Computed values

Calculations on H in an interstitial position adjacent to N in an interstitial position (H_i–N_i) in monoclinic HfO2 (charge -1, spin 1/2, about C1 symmetry, nucleus: Hf with 7 O at 2.05 to 2.36 Å and 1 N at 2.32 Å, 2.32 Å from the atom with the most spin) with HSE (remark: this charge is never the stable one; the isotropic part lacks core polarization) yield an isotropic ¹⁷⁷Hf hyperfine coupling a of 37.0 MHz and an axial ¹⁷⁷Hf hyperfine coupling b (A∥ = a + 2b) of 4.79 MHz.